Relaxed structures from a DFT study of Y on Ga's site at the threading mixed (a+c) dislocation in GaN (P63mc)

They can include metastable forms and reference structures, such as a clean host or a free molecule. Learned potentials proposed many of the starting structures, and made any amorphous part.

The defect in the dipole's cell (Ga335N336Y, charge -1, net moment 1 μB), relaxed in r2SCAN:
672
Lattice="19.2073 -19.3712 2.4399 18.9034 19.3712 -3.2153 0 0 10.3674" pbc="T T T"
N 21.719 9.211 -1.763
N 16.994 11.956 -1.844
N 23.352 11.99 -1.773
N 20.192 11.98 -1.732
N 15.707 14.748 -1.711
Ga 13.669 10.189 -1.59
N 18.81 14.772 -1.597
N 21.966 14.76 -1.603
Ga 28.044 7.443 -1.493
Ga 26.455 10.158 -1.357
N 20.667 17.541 -1.386
N 17.493 17.58 -1.36
Ga 16.906 10.102 -1.265
Ga 15.402 12.919 -1.27
Ga 24.916 7.42 -1.191
Ga 23.306 10.155 -1.164
Ga 24.95 12.912 -1.166
Ga 26.623 4.71 -1.118
Ga 18.552 7.347 -1.138
Ga 21.761 7.385 -1.078
Ga 20.123 10.131 -1.133
Ga 18.597 12.902 -1.096
Ga 21.791 12.906 -1.064
Ga 20.336 4.613 -0.914
Ga 23.512 4.644 -0.937
Ga 17.219 15.691 -0.908
Ga 20.409 15.675 -0.891
Ga 28.591 2.075 -0.791
Ga 25.456 1.907 -0.703
Ga 19.115 18.458 -0.661
Ga 35.4 1.048 -0.555
Ga 32.205 1.289 -0.579
Ga 19.137 1.828 -0.63
Ga 22.297 1.865 -0.641
Ga 30.345 -0.535 -0.479
Ga 27.351 -0.817 -0.371
Ga 24.206 -0.89 -0.349
N 7.086 4.636 -0.282
N 32.569 4.789 -0.342
Ga 12.854 0.542 -0.126
Ga 34.177 3.802 -0.079
N 10.359 4.574 -0.12
N 8.857 7.384 -0.085
Ga 9.893 0.843 0.036
N 10.513 10.189 0.043
Ga 29.355 -3.577 0.074
Ga 3.592 0.924 0.077
Ga 6.749 0.913 0.052
N 12.12 7.321 0.197
Ga 16.781 -3.796 0.315
Ga 5.453 3.696 0.272
Ga 8.662 3.665 0.331
N 29.565 4.788 0.29
N 13.723 4.41 0.398
Ga 7.209 6.465 0.443
N 27.984 7.465 0.447
N 13.724 10.179 0.387
Ga 31.172 -6.313 0.55
Ga 11.932 3.579 0.554
Ga 10.43 6.415 0.623
N 15.33 7.288 0.582
N 26.41 10.18 0.587
N 12.203 -4.775 0.733
N 16.923 10.126 0.702
N 15.388 12.979 0.701
Ga 15.392 -6.586 0.838
Ga 31.2 4.059 0.751
N 26.598 4.686 0.823
N 18.568 7.333 0.826
N 24.895 7.415 0.755
Ga 12.08 9.21 0.83
N 20.121 10.136 0.825
N 23.284 10.165 0.786
N 24.903 12.945 0.782
N 10.645 -7.441 0.896
Y 32.895 -3.63 0.913
N 17.127 4.509 0.922
Ga 29.61 6.594 0.903
N 21.763 7.375 0.876
N 18.586 12.921 0.865
N 21.762 12.929 0.891
N 20.362 4.583 1.046
N 23.524 4.622 1.014
Ga 13.675 6.295 1.005
Ga 13.705 12.055 1.029
Ga 13.841 -9.271 1.085
N 33.563 -1.496 1.109
Ga 28.021 9.267 1.075
N 17.159 15.735 1.054
N 20.353 15.711 1.064
Ga 13.843 -4.061 1.192
N 28.643 2.002 1.162
Ga 15.276 9.183 1.18
N 7.559 -7.392 1.251
Ga 12.276 -6.586 1.345
N 9.236 -4.67 1.28
N 16.008 1.641 1.347
N 19.163 1.784 1.329
N 22.326 1.835 1.316
N 25.488 1.874 1.255
Ga 26.505 6.527 1.325
N 19.068 18.503 1.293
N 30.337 -0.542 1.449
N 35.397 1.076 1.401
N 32.224 1.4 1.359
Ga 28.201 3.83 1.419
Ga 16.951 6.406 1.4
Ga 18.511 9.204 1.414
Ga 24.882 9.246 1.355
Ga 16.938 11.993 1.381
Ga 10.693 -9.243 1.514
N 6.183 -4.611 1.515
Ga 23.373 6.478 1.525
Ga 21.72 9.225 1.467
Ga 20.165 11.98 1.494
Ga 23.348 11.99 1.46
Ga 15.431 14.851 1.496
N 11.209 -1.988 1.569
N 21.068 -0.962 1.647
N 24.227 -0.923 1.605
N 27.364 -0.847 1.577
Ga 15.602 3.516 1.58
Ga 20.19 6.452 1.551
Ga 21.924 14.748 1.626
Ga 18.727 14.75 1.615
N 8.075 -1.852 1.697
N 14.762 -1.364 1.703
N 17.895 -1.053 1.716
Ga 18.808 3.657 1.74
Ga 25.138 3.73 1.682
Ga 9.169 -6.507 1.794
N 4.922 -1.832 1.784
N 12.835 0.569 1.803
Ga 21.996 3.699 1.765
Ga 20.623 17.519 1.838
Ga 10.837 -3.824 1.859
N 22.997 -3.709 1.914
N 26.184 -3.672 1.924
Ga 35.187 -0.815 1.852
N 34.148 3.889 1.854
Ga 17.449 17.547 1.854
N 19.852 -3.747 2.007
N 29.425 -3.542 2.012
Ga 32.157 -0.534 1.966
N 3.613 0.945 2.032
N 6.772 0.939 2.007
N 9.907 0.881 1.987
Ga 23.963 0.949 2.03
Ga 27.148 1.028 1.975
Ga 30.345 1.45 2.04
N 23.081 -14.723 2.133
N 24.794 -6.464 2.128
Ga 17.666 0.834 2.098
Ga 20.8 0.913 2.067
N 19.92 -14.704 2.214
N 24.826 -11.974 2.241
N 23.259 -9.228 2.243
N 21.606 -6.487 2.17
N 28.034 -6.41 2.241
Ga 7.782 -3.709 2.15
Ga 14.656 0.58 2.247
Ga 33.86 2.035 2.169
N 5.474 3.716 2.229
N 21.633 -11.976 2.273
N 26.474 -9.209 2.282
N 16.76 -3.88 2.251
Ga 4.659 -3.691 2.281
Ga 25.87 -1.793 2.335
Ga 29.045 -1.683 2.298
N 8.692 3.696 2.293
N 16.794 -14.644 2.417
N 18.476 -11.962 2.447
N 20.086 -9.245 2.357
N 18.463 -6.536 2.368
Ga 19.545 -1.881 2.428
Ga 22.703 -1.838 2.359
Ga 12.882 -1.399 2.408
Ga 9.717 -1.002 2.394
N 7.223 6.474 2.402
Ga 16.388 -2.033 2.53
Ga 3.373 -0.92 2.521
Ga 6.539 -0.93 2.468
N 11.966 3.597 2.511
Ga 19.642 -18.434 2.569
N 16.932 -9.253 2.628
N 31.351 -6.3 2.559
Ga 24.632 -4.587 2.622
N 31.068 3.782 2.571
N 10.464 6.425 2.589
Ga 21.49 -15.677 2.746
Ga 21.469 -4.622 2.669
Ga 27.891 -4.497 2.692
Ga 11.57 1.703 2.715
Ga 5.226 1.85 2.727
Ga 8.396 1.818 2.731
N 15.334 -11.932 2.775
Ga 23.223 -7.373 2.818
Ga 26.427 -7.332 2.847
N 15.333 -6.558 2.777
Ga 2.064 1.851 2.764
N 29.543 6.542 2.842
N 12.117 9.191 2.803
Ga 18.36 -15.648 2.874
Ga 23.224 -12.907 2.854
Ga 21.692 -10.151 2.933
Ga 24.866 -10.129 2.89
Ga 20.078 -7.409 2.943
Ga 18.376 -4.682 2.851
Ga 7.102 4.607 2.941
Ga 32.675 4.696 2.908
Ga 20.068 -12.909 2.956
Ga 28.075 -10.12 2.999
N 13.783 -9.239 3.025
N 13.723 -3.776 3.009
N 13.739 6.299 2.984
N 27.97 9.241 3.016
N 13.716 12.075 3.004
Ga 18.549 -10.159 3.126
Ga 29.671 -7.273 3.05
Ga 10.364 4.532 3.094
Ga 8.84 7.362 3.131
Ga 16.941 -12.876 3.202
N 12.202 -11.895 3.221
Ga 16.962 -7.438 3.239
N 15.308 9.18 3.152
N 12.213 -6.527 3.284
Ga 15.312 -4.72 3.331
N 33.125 -3.504 3.294
N 26.448 6.484 3.269
N 24.855 9.229 3.301
Ga 10.46 10.155 3.251
N 16.961 12.013 3.347
Ga 31.424 -4.503 3.391
N 28.1 3.739 3.358
N 16.979 6.385 3.366
Ga 12.081 7.302 3.408
N 18.527 9.201 3.375
N 21.715 9.215 3.421
N 23.348 11.992 3.41
Ga 15.41 -10.141 3.463
N 10.636 -9.208 3.455
N 15.541 3.524 3.518
Ga 29.699 4.746 3.537
N 20.18 6.429 3.508
N 23.339 6.446 3.476
N 20.182 11.987 3.452
N 15.499 14.909 3.521
Ga 13.829 -12.802 3.623
N 25.069 3.677 3.629
Ga 13.761 4.425 3.635
Ga 13.674 10.185 3.605
N 18.774 14.775 3.573
N 21.953 14.762 3.578
Ga 13.837 -7.446 3.681
N 9.108 -6.464 3.737
N 18.765 3.625 3.698
N 21.945 3.657 3.719
Ga 28.042 7.445 3.691
N 10.739 -3.739 3.794
N 35.112 -0.816 3.802
Ga 15.295 7.303 3.793
Ga 26.453 10.159 3.827
N 20.661 17.543 3.794
N 17.497 17.597 3.811
Ga 12.264 -10.11 3.887
N 32.112 -0.578 3.902
N 27.08 0.97 3.935
Ga 16.893 10.133 3.914
Ga 15.343 12.996 3.894
Ga 12.352 -4.729 3.98
N 17.616 0.793 4.047
N 20.744 0.864 4.02
N 23.897 0.898 3.985
N 30.288 1.33 3.977
Ga 18.547 7.357 4.045
Ga 24.915 7.42 3.993
Ga 23.304 10.156 4.019
Ga 24.947 12.913 4.017
Ga 10.71 -7.42 4.141
N 7.713 -3.659 4.096
N 33.844 2.098 4.117
Ga 17.082 4.563 4.136
Ga 26.622 4.709 4.066
Ga 21.759 7.388 4.106
Ga 20.119 10.136 4.05
Ga 18.587 12.909 4.094
Ga 21.787 12.907 4.12
N 4.6 -3.65 4.231
N 14.618 0.552 4.18
Ga 23.512 4.645 4.247
N 22.643 -1.889 4.313
N 25.805 -1.846 4.291
N 28.96 -1.773 4.266
Ga 33.453 -1.803 4.347
N 12.827 -1.323 4.343
Ga 20.334 4.616 4.269
Ga 17.214 15.72 4.251
Ga 20.398 15.678 4.287
N 19.49 -1.935 4.382
N 9.657 -0.95 4.353
N 6.48 -0.883 4.423
Ga 28.593 2.072 4.394
N 19.655 -18.41 4.524
Ga 7.582 -7.391 4.492
Ga 9.262 -4.694 4.524
N 16.383 -2.112 4.48
N 3.32 -0.878 4.474
Ga 22.297 1.866 4.542
Ga 25.456 1.906 4.481
Ga 19.12 18.464 4.527
N 21.405 -4.667 4.619
N 24.571 -4.631 4.577
Ga 35.343 0.98 4.602
Ga 32.208 1.253 4.613
Ga 15.985 1.72 4.569
Ga 19.136 1.828 4.553
N 21.503 -15.657 4.699
N 27.779 -4.575 4.656
Ga 30.321 -0.552 4.703
N 11.506 1.786 4.672
N 2.013 1.892 4.717
N 5.181 1.889 4.681
N 8.355 1.865 4.687
N 18.358 -15.62 4.822
N 23.227 -12.895 4.808
N 24.86 -10.136 4.846
N 23.189 -7.396 4.772
N 26.404 -7.367 4.808
N 18.293 -4.741 4.795
Ga 6.168 -4.625 4.751
Ga 11.155 -2.072 4.803
Ga 24.203 -0.89 4.834
Ga 27.347 -0.824 4.809
N 32.574 4.787 4.844
N 20.056 -12.895 4.905
N 21.67 -10.153 4.883
N 20.026 -7.432 4.889
Ga 8.039 -1.884 4.924
Ga 14.733 -1.281 4.941
Ga 17.875 -0.991 4.938
Ga 21.045 -0.923 4.874
N 7.082 4.631 4.902
N 28.079 -10.148 4.961
N 29.651 -7.371 5.012
Ga 4.885 -1.853 5.012
N 16.911 -12.852 5.143
N 18.51 -10.159 5.07
N 30.943 -4.582 5.147
Ga 22.969 -3.678 5.141
Ga 26.137 -3.644 5.138
Ga 12.853 0.542 5.058
Ga 34.174 3.784 5.102
N 10.358 4.572 5.064
N 8.851 7.371 5.097
N 16.89 -7.47 5.181
Ga 19.839 -3.707 5.24
Ga 9.891 0.842 5.22
Ga 6.744 0.912 5.236
N 10.493 10.154 5.224
Ga 18.125 -17.481 5.294
N 15.192 -4.812 5.268
Ga 29.337 -3.589 5.292
Ga 3.582 0.921 5.26
Ga 23.112 -14.753 5.363
N 15.354 -10.156 5.403
Ga 21.605 -6.462 5.402
Ga 24.774 -6.439 5.354
Ga 27.99 -6.399 5.45
N 12.12 7.319 5.382
Ga 19.966 -14.746 5.451
Ga 21.66 -11.989 5.507
Ga 24.833 -11.985 5.467
Ga 23.264 -9.219 5.473
Ga 26.457 -9.206 5.502
Ga 16.781 -3.796 5.499
Ga 5.449 3.692 5.455
Ga 8.66 3.664 5.514
N 29.559 4.791 5.474
N 13.764 -12.833 5.562
Ga 20.113 -9.237 5.594
N 13.761 -7.48 5.62
Ga 18.485 -6.508 5.609
N 13.723 4.409 5.582
Ga 7.203 6.458 5.627
N 27.983 7.465 5.631
N 13.724 10.19 5.579
Ga 16.866 -14.697 5.658
Ga 18.527 -11.982 5.687
Ga 11.932 3.578 5.737
N 12.201 -10.136 5.826
Ga 31.199 -6.369 5.806
Ga 10.429 6.413 5.806
N 15.33 7.29 5.767
N 26.411 10.179 5.771
Ga 16.98 -9.264 5.87
N 12.203 -4.774 5.917
Ga 31.197 4.069 5.927
N 24.895 7.414 5.939
N 16.925 10.124 5.879
N 15.404 12.997 5.865
Ga 15.402 -11.968 6.016
Ga 15.392 -6.586 6.022
N 26.598 4.684 6.007
N 18.568 7.332 6.008
Ga 12.08 9.21 6.011
N 20.123 10.133 6.008
N 23.286 10.163 5.97
N 24.907 12.944 5.966
N 10.644 -7.439 6.08
N 17.126 4.509 6.106
Ga 29.609 6.597 6.088
N 21.763 7.373 6.06
N 18.596 12.923 6.056
N 21.769 12.927 6.074
N 20.361 4.582 6.229
N 23.524 4.621 6.198
Ga 13.675 6.295 6.189
Ga 13.687 12.093 6.21
N 20.403 15.716 6.241
N 17.304 15.768 6.203
Ga 13.841 -9.27 6.269
N 33.53 -1.653 6.332
N 28.645 1.999 6.346
Ga 28.021 9.268 6.259
N 7.556 -7.391 6.435
Ga 13.843 -4.06 6.375
N 25.489 1.872 6.439
Ga 15.273 9.188 6.362
Ga 12.271 -11.933 6.465
Ga 12.275 -6.585 6.528
N 9.234 -4.669 6.463
N 32.236 1.351 6.548
N 16.008 1.641 6.531
N 19.162 1.784 6.512
N 22.325 1.835 6.499
Ga 26.505 6.526 6.509
Ga 24.884 9.244 6.538
N 19.112 18.517 6.481
N 30.311 -0.553 6.633
N 35.375 1.069 6.556
Ga 28.2 3.828 6.603
Ga 16.95 6.407 6.584
Ga 18.513 9.2 6.595
Ga 16.945 11.979 6.555
Ga 23.353 11.987 6.644
Ga 10.692 -9.243 6.697
N 6.178 -4.61 6.698
Ga 20.19 6.451 6.734
Ga 23.373 6.476 6.709
Ga 21.721 9.223 6.651
Ga 20.173 11.974 6.678
Ga 15.702 14.798 6.727
N 11.208 -1.987 6.753
N 21.065 -0.962 6.83
N 24.223 -0.924 6.789
N 27.357 -0.858 6.761
Ga 15.6 3.516 6.762
Ga 21.953 14.745 6.811
Ga 18.804 14.752 6.811
N 8.073 -1.851 6.88
N 14.761 -1.364 6.886
N 17.893 -1.053 6.9
Ga 18.807 3.657 6.923
Ga 21.996 3.698 6.949
Ga 25.138 3.729 6.865
Ga 9.168 -6.507 6.977
Ga 10.836 -3.824 7.043
Ga 33.272 -3.463 6.974
N 4.918 -1.831 6.967
Ga 35.195 -0.811 6.994
N 12.834 0.57 6.987
N 34.147 3.877 7.037
Ga 20.653 17.52 7.025
Ga 17.506 17.563 7.046
N 22.989 -3.71 7.096
N 26.161 -3.677 7.101
Ga 32.13 -0.583 7.125
N 18.063 -17.447 7.244
N 19.849 -3.747 7.19
N 3.61 0.946 7.215
N 6.77 0.939 7.19
N 9.906 0.882 7.171
Ga 23.962 0.949 7.214
Ga 27.149 1.024 7.157
Ga 30.35 1.438 7.221
N 23.075 -14.728 7.317
N 24.785 -6.468 7.312
Ga 7.78 -3.709 7.333
N 29.353 -3.577 7.252
Ga 17.665 0.835 7.281
Ga 20.799 0.913 7.251
N 19.909 -14.716 7.399
N 24.821 -11.98 7.425
N 23.255 -9.232 7.426
N 21.602 -6.488 7.354
N 28.013 -6.43 7.42
N 16.759 -3.88 7.435
Ga 14.655 0.581 7.43
Ga 33.855 2.023 7.359
N 5.474 3.717 7.413
N 21.628 -11.981 7.457
N 20.084 -9.247 7.541
N 26.467 -9.221 7.464
Ga 4.654 -3.691 7.462
Ga 22.699 -1.839 7.543
Ga 25.86 -1.796 7.52
Ga 29.027 -1.677 7.498
N 8.691 3.697 7.476
N 16.788 -14.651 7.6
N 18.474 -11.966 7.631
N 18.461 -6.537 7.552
Ga 19.543 -1.881 7.611
Ga 12.882 -1.398 7.592
Ga 9.716 -1.002 7.577
N 7.223 6.476 7.586
Ga 16.387 -2.033 7.714
Ga 3.372 -0.92 7.703
Ga 6.538 -0.93 7.651
N 11.965 3.597 7.695
N 31.074 3.771 7.744
Ga 19.622 -18.446 7.752
N 16.932 -9.254 7.811
N 31.272 -6.405 7.758
Ga 24.614 -4.592 7.807
N 10.463 6.427 7.773
Ga 21.482 -15.683 7.929
Ga 21.463 -4.624 7.853
Ga 27.807 -4.53 7.89
Ga 11.569 1.703 7.898
Ga 8.395 1.818 7.914
Ga 2.062 1.853 7.947
Ga 5.225 1.85 7.911
Ga 23.22 -12.911 8.038
N 15.335 -11.933 7.958
Ga 23.216 -7.377 8.002
Ga 26.41 -7.347 8.028
N 15.334 -6.558 7.96
Ga 18.374 -4.683 8.035
N 29.546 6.537 8.026
N 12.114 9.195 7.985
Ga 18.345 -15.67 8.054
Ga 20.062 -12.916 8.14
Ga 21.688 -10.155 8.117
Ga 24.86 -10.136 8.073
Ga 20.076 -7.411 8.127
Ga 31.052 -4.462 8.126
Ga 7.102 4.608 8.125
Ga 32.677 4.691 8.088
Ga 28.063 -10.14 8.183
N 13.784 -9.24 8.209
Ga 29.629 -7.329 8.24
N 13.724 -3.776 8.192
N 13.737 6.299 8.167
N 27.972 9.239 8.2
N 13.71 12.093 8.185
Ga 18.547 -10.162 8.31
Ga 10.364 4.533 8.277
Ga 8.841 7.365 8.317
N 15.307 9.178 8.335
Ga 16.939 -12.883 8.385
N 12.203 -11.897 8.405
Ga 16.961 -7.439 8.422
Ga 10.462 10.162 8.444
N 12.213 -6.528 8.467
Ga 15.313 -4.721 8.515
N 28.101 3.74 8.541
N 26.45 6.484 8.453
N 24.857 9.228 8.485
Ga 15.411 -10.143 8.647
N 10.637 -9.209 8.638
N 16.978 6.383 8.55
Ga 12.08 7.304 8.591
N 18.538 9.184 8.557
N 15.539 3.523 8.701
Ga 29.705 4.739 8.719
N 20.184 6.423 8.692
N 23.341 6.445 8.66
Ga 13.832 -12.802 8.806
N 25.071 3.678 8.812
Ga 13.759 4.424 8.818
Ga 13.838 -7.447 8.864
N 9.11 -6.465 8.92
N 33.506 -3.327 8.896
N 35.263 -0.688 8.94
N 18.766 3.624 8.882
N 21.946 3.655 8.903
N 10.742 -3.739 8.977
Ga 15.293 7.301 8.976
Ga 12.265 -10.111 9.07
N 32.136 -0.536 9.054
N 27.08 0.971 9.116
Ga 12.354 -4.729 9.163
N 17.617 0.792 9.231
N 20.745 0.864 9.204
N 23.898 0.897 9.169
N 30.287 1.34 9.159
Ga 10.711 -7.421 9.325
N 7.72 -3.659 9.278
N 33.862 2.11 9.31
Ga 17.081 4.561 9.319
N 4.619 -3.649 9.412
N 28.973 -1.748 9.449
N 14.618 0.552 9.363
N 22.646 -1.889 9.497
N 25.812 -1.846 9.476
Ga 33.652 -1.506 9.538
N 12.828 -1.323 9.527
N 9.66 -0.95 9.536
N 19.491 -1.936 9.566
N 6.488 -0.881 9.607
N 19.65 -18.408 9.708
Ga 7.584 -7.392 9.676
Ga 9.267 -4.695 9.708
N 16.384 -2.112 9.664
N 3.339 -0.874 9.656
N 21.406 -4.666 9.803
N 24.574 -4.629 9.763
N 27.777 -4.577 9.846
Ga 15.985 1.72 9.752
N 21.501 -15.656 9.882
Ga 6.179 -4.627 9.935
N 11.507 1.787 9.856
N 2.029 1.9 9.9
N 5.189 1.893 9.865
N 8.359 1.867 9.87
N 18.353 -15.626 10.001
N 23.227 -12.895 9.991
N 24.86 -10.135 10.03
N 23.188 -7.396 9.955
N 26.4 -7.367 9.991
N 18.293 -4.741 9.979
Ga 11.158 -2.073 9.987
N 20.054 -12.897 10.088
N 21.669 -10.154 10.067
N 28.081 -10.142 10.148
N 20.026 -7.432 10.073
N 31.005 -4.509 10.078
Ga 8.045 -1.884 10.107
Ga 14.734 -1.281 10.124
Ga 17.876 -0.991 10.122
Ga 21.046 -0.923 10.058
N 29.638 -7.356 10.212
Ga 4.898 -1.853 10.196
N 16.909 -12.856 10.326
N 18.509 -10.161 10.254
Ga 22.97 -3.677 10.327
Ga 26.139 -3.639 10.336
N 16.89 -7.47 10.365
Ga 19.839 -3.707 10.424
Ga 18.113 -17.487 10.469
Ga 23.111 -14.752 10.547
Ga 24.771 -6.438 10.538
N 15.193 -4.812 10.452
Ga 19.962 -14.748 10.632
N 15.354 -10.158 10.587
Ga 21.605 -6.462 10.587
Ga 27.973 -6.393 10.645
N 13.765 -12.837 10.745
Ga 21.659 -11.99 10.69
Ga 24.833 -11.984 10.652
Ga 23.263 -9.219 10.657
Ga 26.456 -9.205 10.688
Ga 16.863 -14.702 10.841
Ga 20.112 -9.238 10.778
N 13.762 -7.481 10.804
Ga 18.485 -6.508 10.793
Ga 18.526 -11.984 10.87
N 12.202 -10.138 11.009
Ga 16.98 -9.265 11.053
Ga 15.402 -11.969 11.2
Ga 12.272 -11.935 11.649
N 18.099 -17.411 12.423
